First-principles data

Calculations on a native Si interstitial in beta-Si$_{3}$N$_{4}$ (charge +1, spin 1/2, about S6 symmetry, nucleus: N with 3 Si at 1.75 to 1.77 Å, 2.52 Å from the atom with the most spin, mean of 6 alike) with HSE yield an isotropic ¹⁴N hyperfine coupling a of 2.66 MHz, an axial ¹⁴N hyperfine coupling b (A∥ = a + 2b) of 0.99 MHz, a quadrupole coupling eQVzz/h of ¹⁴N of -1.80 MHz, a field-gradient asymmetry η of 0.09, a net spin on the atom (in its Voronoi cell) of 0.022 electrons and a net s spin on the atom (in its PAW sphere) of 0.001 electrons. With scalar-relativistic CCSD(T), we obtain for the K–Ti pair (neutral atoms, isolated) (lowest-energy state found, with respect to the isolated atoms) (remark: not checked against measurements) an interaction energy (0.25 Å apart) of 5164.8 eV, an interaction energy (0.3 Å apart) of 3397.2 eV, an interaction energy (0.35 Å apart) of 2327.1 eV, an interaction energy (0.4 Å apart) of 1645.5 eV, an interaction energy (0.45 Å apart) of 1193.3 eV and an interaction energy (0.6 Å apart) of 533.9 eV. With GGA-PBEsol, we obtain for O at the Σ9 symmetric tilt grain boundary with [1$\bar{1}$0] tilt axis and (221) habit plane in fcc Ir (one impurity atom per 0.89 nm²) (remark: only its sign in r2SCAN was checked against measurements) a Rice-Wang change in the work of separation per solute atom (negative if embrittling) (solute left where the cleavage finds it) of -2.74 eV. With HSE06 ΔSCF on r2SCAN+rVV10 geometries, we obtain for an S atom (bonded to 2 H, and to Ga of the surface; donating an H bond to O) of intact adsorbed H2S on clean a-InGaZnO$_{4}$ slab (at a coverage of 0.86/nm²) (remark: not checked against measurements; one small patch, and a learned potential made the glass; at best metastable, as a reacted form is lower) a core-level S 2p3/2 binding-energy shift (relative to S bonded to 2 H in gaseous H2S) of -0.51 eV. Calculations on the band of the C-H stretch of CH2 bonded to C and N (the lower in wavenumber of 2 such; one mode per cell) at the reacting site after the step O-H* + Hf(NEtMe)4 → O-Hf(NEtMe)3* + HNEtMe on Si(100)-(2×1) with 0.5 ML OH and 0.5 ML H (one of each on every dimer, OH all on one side of the row) (cell area 1.2 nm²) with r2SCAN+rVV10 (remark: the product may have lower forms) yield a mean length of the stretching bonds of 1.103 Å and a Cartesian force constant between the bond's two atoms (along the bond) of 26.9 eV/Å². With RPBE on rescaled r2SCAN geometries, we obtain for the V_Ti–N complex in TiSi$_{2}$ (Fddd) (vacancy creation plus N insertion beside 2 Si, NH$_{3}$ dissociating to supply N and give off H$_{2}$, removed Ti at the pure element's chemical potential) (remark: not checked against measurements) a solution energy (without zero-point energy) of 5.04 eV and a solution energy (with zero-point energy from r2SCAN) of 4.63 eV. With HSE06 on r2SCAN geometries, we obtain for an O atom (bonded to 2 In and 2 Ga; 3.22 Å from the defect) at interstitial H (charge -1; as H on metal; nearest metals In at 1.9 Å, In at 2.0 Å, Zn at 2.8 Å, In at 2.9 Å and Ga at 3.2 Å) in non-crystalline In–Ga–Zn oxide with [In]:[Ga]:[Zn] = 1:4:1 (remark: such values missed their lab check; a learned potential made the glass; usually not the lowest form at this charge) a quadrupole coupling C_Q of ¹⁷O of 2.36 MHz. Calculations on gaseous WH(HCOO)Cp2 with ωB97X-D3(BJ) yield a dipole moment of 3.75 D. Calculations on a Cl atom (in Cl2Si; bonded to Si, and to Rh of the surface) of reacted SiH2Cl2 (split into Cl2Si (on Rh) and 2 × H (on Rh)) on clean Rh(111) (at a coverage of 1.01/nm²) with r2SCAN ΔSCF on r2SCAN+rVV10 geometries (remark: its lab check passed, but had no case like this; other products may be lower) yield a core-level Cl 2p3/2 binding energy (from the Fermi level, calibrated to one measured line) of 198.83 eV. With scalar-relativistic r2SCAN, we obtain for the Zn–Nb pair (neutral atoms, isolated) (spin-polarized (unrestricted), lowest state found) a net number of unpaired spins (1.3 Å apart) of 3, a net number of unpaired spins (1.4 Å apart) of 5, a net number of unpaired spins (1.5 Å apart) of 5, a net number of unpaired spins (1.6 Å apart) of 5, a net number of unpaired spins (1.8 Å apart) of 5 and a net number of unpaired spins (2 Å apart) of 5. Calculations on an isolated 1.02 nm thick (100) slab of RuSi (Pm$\bar{3}$m) (7-atomic-layer slab with two Si-terminated surfaces) with RPBE on rescaled r2SCAN geometries (remark: not checked against measurements) yield an excess energy over the bulk crystal (0 K, surplus atoms referred to diamond Si) of 0.298 eV/atom and an excess energy per nominal surface area (0 K, surplus atoms referred to diamond Si) of 1.93 J/m². Calculations on the rhodium monovacancy on the mixed aluminum–rhodium termination of CsCl-type RhAl(110) (ideal bulk termination) with r²SCAN (remark: this method missed its lab check on pure metals' adatoms) yield a migration barrier (along [001]) of 2.18 eV, an activation energy of diffusion, formation plus migration (along [001], stoichiometric crystal at 300 °C) of 3.16 eV, a migration barrier (across [001]) of 2.81 eV and an activation energy of diffusion, formation plus migration (across [001], stoichiometric crystal at 300 °C) of 3.79 eV. With transition-state theory on optB88-vdW//r2SCAN+rVV10, we obtain for MoCl5 adsorbed on a full inhibitor layer of acetic acid (bound by AcOH → C2H3O2* + ½ H2; 7.6 per nm²) on bare Ru(0001) (1.57 nm² cell, gas at 10 Pa) (remark: not checked against measurements; each molecule is taken to wait as the bound ion; the adsorbed precursor is ionized, so this holds only at about one per cell; with estimated vibrations) a log10 of the equilibrium fractional coverage by the intact molecule, ignoring reactions (400 °C) of -2.2. Calculations on inward hopping of O atoms at the Al$_{3}$Sc(111) surface with Al/Sc termination (weakest-bound atom of a 4.6 atoms/nm² O adlayer (4 per supercell), from its preferred adsorption site to its preferred subsurface site in the top 2.15 Å, others still adsorbed) with BEEF-vdW on rescaled rev-vdW-DF2 geometries (remark: not checked against measurements) yield an overall barrier (without zero-point energy) of 0.87 eV. Calculations on polar orthorhombic (Pca21) HfO$_{2}$ with In on 18.8% of the cation sites and compensating vacancies on 4.69% of the O sites (at zero stress, single quasirandom Hf$_{26}$In$_{6}$O$_{61}$ supercell without domain walls, tensor axes: 1 long axis, 3 along P (P = 0 in fluorite)) with r²SCAN (remark: not checked against measurements; the polar phase is strongly distorted) yield a piezoelectric constant e31 of -0.65 C/m², a piezoelectric constant e32 of -0.51 C/m², a piezoelectric constant e15 of 0.06 C/m² and a piezoelectric constant e24 of 0.83 C/m². With a collision-limit estimate on PBE0-D3(BJ), we obtain for the gas-phase reaction W(NEt2)5 → W(NEt2)4 + NEt2 (remark: not checked against measurements) a log10 of an upper bound on the high-pressure rate constant in s⁻¹ (200 °C) of 5.2, a log10 of an upper bound on the high-pressure rate constant in s⁻¹ (300 °C) of 8.0 and a log10 of an upper bound on the high-pressure rate constant in s⁻¹ (400 °C) of 9.9. Calculations on one Kr atom in a-HfO$_{2}$ (bottleneck in one glass cell, ring composition 6 Hf + 6 O, center-to-nearest-atom distance 0.51 Å in the unperturbed host, shortest contact r(Kr···Hf) = 2.55 Å) with r2SCAN+rVV10 (remark: not checked against measurements; a learned potential made the glass; bonds of the glass change; one of the path's saddles is unconfirmed, so the barrier may be too low; a lower path may be missing) yield a barrier to permeation (highest point of the easiest path through the glass, relative to the free gas) of 6.42 eV, a barrier to diffusion (highest point of the easiest path through the glass, relative to the lowest site) of 3.83 eV and a zero-point correction to the barrier to permeation of 0.03 eV. Calculations on the reaction AlFI3* → AlFI2* + I* on Al-terminated γ-TiAl(110) with harmonic transition-state theory on r2SCAN+rVV10//rev-vdW-DF2 (remark: the same calculation in rev-vdW-DF2 missed its lab check on barriers; the slab's lower magnetic state isn't used) yield a log10 of the forward rate constant in s⁻¹ (200 °C) of 7.1, a log10 of the forward rate constant in s⁻¹ (300 °C) of 8.0, a log10 of the forward rate constant in s⁻¹ (400 °C) of 8.7 and a log10 of the backward rate constant in s⁻¹ (300 °C, per site at unit coverages) of 1.7. With RPBE on rescaled rev-vdW-DF2 geometries, we obtain for one F atom filling a single Ni vacancy 1.4 Å beneath the Al-terminated (100) facet of NiAl (F displaced from the lattice site after relaxation) (remark: the same calculation in rev-vdW-DF2 missed its lab check on pure metals; metastable, as the impurity lies over 1 eV lower away from the site) a segregation energy (from the like site 4.3 Å deep, negative if this site is favored) of -0.11 eV. Calculations on La at the Zr position in monoclinic ZrO$_{2}$ (P2$_{1}$/c) (charge 0, spin 1/2, about C1 symmetry, nucleus: Zr with 7 O at 2.01 to 2.34 Å, 2.12 Å from the atom with the most spin) with r2SCAN on HSE06 geometries (remark: a lower, rearranged state exists; the isotropic part lacks core polarization; in a test radical the isotropic part was over 25% off the all-electron value) yield an axial ⁹¹Zr hyperfine coupling b (A∥ = a + 2b) of -1.19 MHz. With transition-state theory on rev-vdW-DF2//r2SCAN+rVV10, we obtain for the reaction SiH(NMe2)3 → Si(NMe2)3* + H* (SiH(NMe2)3 = tris(dimethylamino)silane) at a full inhibitor layer of butanethiol (bound by BuSH → C4H9* + S* + ½ H2; 2.7 per nm²) on clean W(110) (10 Pa gas pressure, 1.48 nm² cell) (remark: not checked against measurements; with estimated vibrations) a log10 of the net rate per site in s⁻¹, ignoring competing reactions (150 °C) of -15.6, a log10 of the net rate per site in s⁻¹, ignoring competing reactions (250 °C) of -13.4 and a log10 of the net rate per site in s⁻¹, ignoring competing reactions (350 °C) of -11.9. Calculations on Ni at the Σ19 (116)[1-10] symmetric tilt grain boundary in bcc Mo (1.63 solute atoms per nm²) with r²SCAN (remark: this method missed its lab check) yield a segregation energy from its most stable site in bulk Mo (negative if bound) (most stable site) of -1.76 eV. With ωB97M-V/SMD//B3LYP-D4 with no outer waters, we obtain for the aqueous conversion of [Sn(OH)(H2O)3]⁺ (distorted seesaw, singlet) to [Sn(OH)(H2O)2]⁺ (trigonal pyramidal, singlet) (balanced by liquid water) (remark: not checked against measurements) a standard Gibbs energy change at 25 °C of 0.7 kJ/mol. With HSE06 on r2SCAN geometries, we obtain for an O atom (bonded to 4 In; 3.98 Å from the defect) (the higher in coupling of 2 such) at an O vacancy holding two H (charge +2; as one H on metal and a hydroxyl; the missing O was bonded to 1 In and 2 Ga; nearest metals Ga at 1.7 Å, Ga at 2.2 Å, In at 2.4 Å, In at 3.2 Å and Ga at 3.4 Å) in amorphous oxide of In and Ga in the atomic ratio 3:1 (remark: such values missed their lab check; a learned potential made the glass; includes a lasting rearrangement of the glass) a quadrupole coupling C_Q of ¹⁷O of 3.00 MHz.